DFT results

Compound & Space group & Method & Total magnetic moment per atom [Bohr magnetons per atom] \\
\hline
AgRb2SbO4 & P4/mmm & r2SCAN & 0.00 \\